Calculated properties

Crystal; Symmetry; System; Functional; Remark; Top optical phonon [cm⁻¹]
YTa3O9; Pnma; -; DFT (r2SCAN); without LO-TO splitting; 910
Cr₂Mo₂N₅V; R3m; -; MACE-MPA-0 (machine-learned potential); "doubtful: it relaxed to a cell whose proportions differ from the given one's by over 8%; without LO-TO splitting"; 492
LuSbSc; I4/mmm; -; PET-OMat-S (machine-learned potential); without LO-TO splitting; 235
Fe₄PdPt₃; C2/m; -; EAM (force field); without LO-TO splitting; 243
TaCoIrNi; Pmmm; -; PET-OMat-S (machine-learned potential); without LO-TO splitting; 242
Sr2AlNbO6; P4/mmm; -; SevenNet-l3i5+D3(BJ) (machine-learned potential); without LO-TO splitting; 759
Ba3ScSn2O9; P-3m1; -; MACE-MPA-0 (machine-learned potential); without LO-TO splitting; 651
Au₁₂In₃Sn; P4/mmm; -; SevenNet-l3i5 (machine-learned potential); without LO-TO splitting; 119
CGa4Cl6O; R3m; -; rVV10; without LO-TO splitting; 2115
Al₃N₉OSi₅; Pbcm; -; SevenNet-0 (machine-learned potential); without LO-TO splitting; 1248
Pb₄Se₂SnTe₃; R3̄m; -; PET-OMat-S (machine-learned potential); without LO-TO splitting; 142
GaPdS₈W₄; F4̄3m; -; hybrid DFT (HSE06); without LO-TO splitting; 603
HfZrTi2Ni2Ru2; P-4m2; -; hybrid DFT (HSE06); without LO-TO splitting; 288
ordered RaSrSi₀.₅Ge₀.₅; P4̄m2; -; PET-MAD-S 1.6 (machine-learned potential); without LO-TO splitting; 198
RbScSSe; R3m; -; DFT (PBEsol); without LO-TO splitting; 304
YCuSe2; C2/m; -; PET-OMAD-S (machine-learned potential); without LO-TO splitting; 207
FeHf₃; Pnma; -; MACE-MPA-0 (machine-learned potential); without LO-TO splitting; 234
BiGaHRb; P3m1; -; SG4; without LO-TO splitting; 1529
CdN₂Ti; P3m1; -; PET-OMat-S (machine-learned potential); without LO-TO splitting; 637
Sc2FeAlC; P4/mmm; -; MACE-MPA-0 (machine-learned potential); without LO-TO splitting; 718
LuMgSn₂; P4/nmm; -; hybrid DFT (HSE06); without LO-TO splitting; 271
Co₃Hf₈Ni; P4/mmm; -; PET-OMat-S (machine-learned potential); without LO-TO splitting; 162
LiInTe2; I-42d; on the lattice of LiGaTe2; DFT (PBEsol); without LO-TO splitting; 388
C4H12F4O2Se2Sn2; P-1; at 1 GPa; r2SCAN+D3(BJ); without LO-TO splitting; 3186